Crystal  Symmetry  Functional  E_m(V_Cl) along the lowest-barrier path (HSE06) [eV]
Rb3KCdCl6  #167  a search for hops corrected in HSE06 (with a learned potential, which alone relaxed some or all structures)  0.316
Cs4MgCl6  #167  a search for hops corrected in HSE06 (with a learned potential, which alone relaxed some or all structures)  0.314